- tetragonal CuW2Ti [P4mm]: PET-MAD-S 1.6 (machine-learned potential) compression modulus 184 GPa
- monoclinic TiZrSe4 [P2/m], -3% biaxial strain in (001), no Poisson relaxation: PBEsol+DMFT maximum long-time d-shell magnetic moment in the paramagnetic phase 0.000 μB, largest equal-time local magnetic moment of any d shell 1.472 μB, quasiparticle mass enhancement 1.056